Computed values

We ran PBEsol on YAsSb [P4/nmm] and found that its mean atomic volume is 24.0 Å^3/atom.